With ωB97M(2)//PBE0-D3(BJ), we obtain for the gas-phase reaction BCl2(NiPr2) → BCl2 + NiPr2 (remark: not checked against measurements) a BDE at 298 K of 515.6 kJ mol⁻¹.
With CCSD(T)//PBE0-D3(BJ), we obtain for the gas-phase reaction SiH(OMe)3 → SiH(OMe)2 + OMe (remark: not checked against measurements) a BDE at 298 K of 514.8 kJ mol⁻¹.
Calculations on the gas-phase reaction MgCp(SiH3) → MgCp + SiH3 with CCSD(T)//PBE0-D3(BJ) (remark: not checked against measurements) yield a BDE at 298 K of 257.3 kJ mol⁻¹.
With CCSD(T)//PBE0-D3(BJ), we obtain for the gas-phase reaction TiH(OMe)3 → TiH(OMe)2 + OMe (remark: not checked against measurements) a BDE at 298 K of 434.3 kJ mol⁻¹.
With PBE0-D3(BJ), we obtain for the gas-phase reaction PbF2 → PbF + F (remark: spin-orbit coupling is treated only roughly) a BDE at 298 K of 419.8 kJ mol⁻¹ and a ΔrS(298 K, 1 bar) of 116 J/(mol K).
With ωB97M-V//PBE0-D3(BJ), we obtain for the gas-phase reaction HfCp2(OtBu)2 → HfCp2(OtBu) + OtBu (remark: not checked against measurements) a BDE at 298 K of 424.5 kJ mol⁻¹, a Gibbs free energy of reaction at 298 K and 1 bar of 363 kJ mol⁻¹, a Gibbs free energy of reaction at 500 K and 1 bar of 320 kJ mol⁻¹ and a Gibbs free energy of reaction at 700 K and 1 bar of 276 kJ mol⁻¹.
With r²SCAN-D4//PBE0-D3(BJ), we obtain for the gas-phase reaction Cu(hfac)(CO) → Cu(hfac) + CO (hfac: hexafluoroacetylacetonato) (remark: this method missed its lab check) a BDE at 298 K of 201.6 kJ mol⁻¹.
With CCSD(T)//PBE0-D3(BJ), we obtain for the gas-phase reaction As(iPr)Cl2 → AsCl2 + iPr a BDE at 298 K of 253.2 kJ mol⁻¹.
Calculations on the gas-phase reaction GeH3(tBu) → GeH3 + tBu with r²SCAN-D4//PBE0-D3(BJ) yield a BDE at 298 K of 257.8 kJ mol⁻¹.
Calculations on the gas-phase reaction Fe(iPr-fmd)3 → Fe(iPr-fmd)2 + iPr-fmd (iPr-fmd: N,N'-diisopropylformamidinato) with r²SCAN-D4//PBE0-D3(BJ) (remark: not checked against measurements; a ground state's spin is unsure) yield a BDE at 298 K of 209.2 kJ mol⁻¹.
With ωB97M-V//PBE0-D3(BJ), we obtain for the gas-phase reaction YCl2(OEt) → YCl2 + OEt (remark: not checked against measurements) a BDE at 298 K of 490.2 kJ mol⁻¹, a Gibbs free energy of reaction at 298 K and 1 bar of 440 kJ mol⁻¹, a Gibbs free energy of reaction at 500 K and 1 bar of 404 kJ mol⁻¹ and a Gibbs free energy of reaction at 700 K and 1 bar of 367 kJ mol⁻¹.
Calculations on the gas-phase reaction ZrCl4(SMe2) → ZrCl4 + Me2S with ωB97M(2)//PBE0-D3(BJ) (remark: not checked against measurements) yield a BDE at 298 K of 75.8 kJ mol⁻¹.
With CCSD(T)//PBE0-D3(BJ), we obtain for the gas-phase reaction Ir(CO)3(NO) → Ir(CO)3 + NO (remark: not checked against measurements) a BDE at 298 K of 183.8 kJ mol⁻¹.
Calculations on the gas-phase reaction SeH(vinyl) → SeH + vinyl with ωB97M-V//PBE0-D3(BJ) (remark: not checked against measurements) yield a BDE at 298 K of 301.6 kJ mol⁻¹, a Gibbs free energy of reaction at 298 K and 1 bar of 256 kJ mol⁻¹, a Gibbs free energy of reaction at 500 K and 1 bar of 225 kJ mol⁻¹ and a Gibbs free energy of reaction at 700 K and 1 bar of 194 kJ mol⁻¹.
Calculations on the gas-phase reaction Zr(SiCl3)(NMe2)3 → Zr(NMe2)3 + SiCl3 with PBE0-D3(BJ) (remark: not checked against measurements) yield a BDE at 298 K of 316.1 kJ mol⁻¹ and a ΔrS(298 K, 1 bar) of 190 J/(mol K).
Calculations on the gas-phase reaction Ti(SMe)4 → Ti(SMe)3 + SMe with ωB97M-V//PBE0-D3(BJ) in PySCF (remark: not checked against measurements; unsure, as CCSD(T) disagrees) yield a BDE at 298 K of 260.2 kJ mol⁻¹.
Calculations on the gas-phase reaction Fe(CO)4(CNMe) → Fe(CO)3(CNMe) + CO (CNMe: methyl isocyanide) with ωB97M(2)//PBE0-D3(BJ) (remark: this method missed its lab check; far from the other functionals; a ground state's spin is unsure) yield a BDE at 298 K of 263.4 kJ mol⁻¹.
Calculations on the gas-phase reaction HfEtCl3 → HfEtCl2 + Cl with ωB97M-V//PBE0-D3(BJ) (remark: not checked against measurements) yield a BDE at 298 K of 526.7 kJ mol⁻¹, a Gibbs free energy of reaction at 298 K and 1 bar of 484 kJ mol⁻¹, a Gibbs free energy of reaction at 500 K and 1 bar of 454 kJ mol⁻¹ and a Gibbs free energy of reaction at 700 K and 1 bar of 425 kJ mol⁻¹.
Calculations on the gas-phase reaction MoF5(SMe) → MoF5 + SMe with r²SCAN-D4//PBE0-D3(BJ) (remark: not checked against measurements) yield a BDE at 298 K of 170.7 kJ mol⁻¹.
With ωB97M-V//PBE0-D3(BJ), we obtain for the gas-phase reaction HfCl3(OtBu) → HfCl2(OtBu) + Cl (remark: not checked against measurements) a BDE at 298 K of 513.5 kJ mol⁻¹, a Gibbs free energy of reaction at 298 K and 1 bar of 469 kJ mol⁻¹, a Gibbs free energy of reaction at 500 K and 1 bar of 439 kJ mol⁻¹ and a Gibbs free energy of reaction at 700 K and 1 bar of 409 kJ mol⁻¹.
Calculations on the gas-phase reaction InMe3(C2H4) → InMe3 + C2H4 with ωB97M-V//PBE0-D3(BJ) (remark: this method missed its lab check; a ligand is only loosely held) yield a BDE at 298 K of 27.2 kJ mol⁻¹, a Gibbs free energy of reaction at 298 K and 1 bar of -9 kJ mol⁻¹, a Gibbs free energy of reaction at 500 K and 1 bar of -35 kJ mol⁻¹ and a Gibbs free energy of reaction at 700 K and 1 bar of -60 kJ mol⁻¹.
With PBE0-D3(BJ), we obtain for the gas-phase reaction MgCp(OH) → MgCp + OH (remark: not checked against measurements) a BDE at 298 K of 430.9 kJ mol⁻¹ and a ΔrS(298 K, 1 bar) of 119 J/(mol K).
With ωB97M-V//PBE0-D3(BJ), we obtain for the gas-phase reaction Nb(NtBu)(OH)3 → Nb(NtBu)(OH)2 + OH (remark: not checked against measurements) a BDE at 298 K of 488.8 kJ mol⁻¹, a Gibbs free energy of reaction at 298 K and 1 bar of 435 kJ mol⁻¹, a Gibbs free energy of reaction at 500 K and 1 bar of 399 kJ mol⁻¹ and a Gibbs free energy of reaction at 700 K and 1 bar of 364 kJ mol⁻¹.
With r²SCAN-D4//PBE0-D3(BJ), we obtain for the gas-phase reaction Co(tfac)2 → Co(tfac) + tfac (tfac: trifluoroacetylacetonato) (remark: not checked against measurements) a BDE at 298 K of 436.7 kJ mol⁻¹.